DFT results

| Crystal | Space group | Functional | Result |
|---|---|---|---|
| V4CN | P-3m1 | GGA-PBEsol | bulk resistivity × MFP, basal plane 10.71 10⁻¹⁶ Ω m²; ρ_0 × λ (∥ c) 10.58 10⁻¹⁶ Ω m²; ν_H 0.266; longitudinal sound velocity v_l (polycrystalline) 8.342 km/s; transverse elastic wave velocity in the polycrystal 4.712 km/s; θ_D from elastic constants 714.4 K |
| Rb2AgNbO4 | I-42m | r²SCAN | stiffness matrix element C44 -8.10 GPa |